First-principles data

At the r2SCAN level, YAu on GaAs(001) shows a γ_int of -0.51 J/m2. At the r2SCAN level, 4H-SiC(000-1) contacted by TaB shows a γ_int of 3.11 J/m2. According to r2SCAN, 6H-SiC(0001) contacted by Re2P has a γ_int of 1.90 J/m2. At the r2SCAN level, 4H-SiC(000-1) contacted by MgRh shows a γ_int of 1.02 J/m2.